Q: What does HSE06 on r²SCAN geometries give for an O atom (bonded to 2 In and 1 Zn; 3.47 Å from the defect) at an O vacancy (charge +2; the missing O was bonded to 1 In, 1 Ga and 1 Zn; nearest metals In at 2.1 Å, Ga at 2.3 Å, Zn at 2.4 Å, In at 3.0 Å and In at 3.4 Å) in amorphous-phase InGaZnO4 (remark: such values missed their lab check; a learned potential made the glass)?
A: The oxygen-17 quadrupolar coupling C_Q is 3.46 MHz.